We ran PET-MAD-S 1.6 (machine-learned potential) on Y3Pd2Al7 [R-3m] and found that its formation enthalpy is -0.8 eV per atom. When Ag2CdGeS4 [I-42m] is calculated with AM05, the formation enthalpy is -0.3 eV per atom. We ran DFT (r2SCAN) on Na2HI [P4/mmm] and found that its formation enthalpy is -0.7 eV per atom. When In3AlP2Sb2 [Pm] is calculated with hybrid DFT (HSE06) (remark: doubtful: it includes the strain energy of another functional's geometry), the formation enthalpy is -0.2 eV per atom. When the Ta-Ni compound TaNi7 [P-6m2] is calculated with rVV10 (remark: doubtful: it includes the strain energy of another functional's geometry), the formation enthalpy is -0.1 eV per atom. When MgSc2Ru [P4/mmm] is calculated with DFT (r2SCAN), the formation enthalpy is -0.4 eV per atom. We ran rVV10 on Ca2ZnIn2 [C2/m] (remark: doubtful: it includes the strain energy of another functional's geometry) and found that its formation enthalpy is -0.4 eV per atom. We ran DFT-PBEsol on Sc2InO (scandium indium oxide) [R-3m] and found that its formation enthalpy is -1.8 eV per atom. We ran DFT-PBEsol on Pt2NiAgCu8 [P2/m] and found that its formation enthalpy is 0.0 eV per atom. When La4PbAsTe2 [P2/m] is calculated with DFT (r2SCAN), the formation enthalpy is -1.6 eV per atom. When the Zr-Pd compound Zr3Pd [Pm-3n] is calculated with SevenNet-0 (machine-learned potential), the formation enthalpy is -0.3 eV per atom. When Cd3Hg2Se4Te [R3m] is calculated with r²SCAN+rVV10, the formation enthalpy is -0.5 eV per atom. We ran RPA@r²SCAN on NaGeSb [P63mc] and found that its formation enthalpy is -0.2 eV per atom. When the Ba-Sn compound BaSn [Cmcm] is calculated with DFT (r2SCAN), the formation enthalpy is -0.8 eV per atom. We ran mBEEF on Cd5SSe3Te [I4mm] (remark: doubtful: it includes the strain energy of another functional's geometry) and found that its formation enthalpy is -0.4 eV per atom. When AgIn3P2Te2 [P-4m2] is calculated with PBEsol+D3(BJ), the formation enthalpy is -0.1 eV per atom.